ZrF4 (space group P2_1/c, monoclinic), chlorine-on-fluorine substitution, site 4e at 0.14 0.66 0.52
functional: r2SCAN with HSE06 band edges
remark: further charges may be stable
ZPL of the conduction-band-to-defect transition (initial charge state +1): 5.50 eV
reorganization energy for electron capture by the q = +1 defect: 2.22 eV
average phonon energy for electron capture in charge state +1: 48 meV
lower bound on the Huang–Rhys factor S for electron capture in charge state +1: 46.5
classical barrier for nonradiative electron capture in the +1 charge state: 1.21 eV
peak photon energy emitted if electron capture by the +1 charge state is radiative: 3.28 eV